Calculated properties

clean Ru(0001) vs. AlN(0001) with 75% of the surface Al atoms terminated by NH2 and 25% by NH3, initial uptake of bis(ethylcyclopentadienyl)ruthenium after the inhibitor trimethoxy(propyl)silane (100 Pa; a full layer wherever it stays), precursor at 10 Pa by transition-state theory on r2SCAN+rVV10 (no better than guessing on published processes) (remark: this method missed its lab check on sticking probabilities; first steps on ideal surfaces, not a film's selectivity; this approach missed its lab check on selectivity; uptake on AlN may be too low; uptake on Ru(0001) is rough) → log10[uptake rate on Ru(0001) / uptake rate on AlN] at 150 °C 21.9, log10[uptake rate on Ru(0001) / uptake rate on AlN] at 250 °C 17.5, log10[uptake rate on Ru(0001) / uptake rate on AlN] at 350 °C 14.5